Simulation summary

MgMnO2 (R-3m) by r2SCAN+U, Reuss's bound at 300 K => r2SCAN+U Reuss bulk modulus BR at 300 K 153.7 GPa